Simulation summary

NaMoO3F (P21/m) by an optimally tuned hybrid (PBE-based) → tuned fraction of short-range exact exchange 22.0 %, spread of the Wannier function used for tuning 1.05 Å²
Li3AuS2 (Ibam) by an optimally tuned hybrid (PBE-based) → tuned fraction of short-range exact exchange 34.1 %, spread of the Wannier function used for tuning 2.15 Å²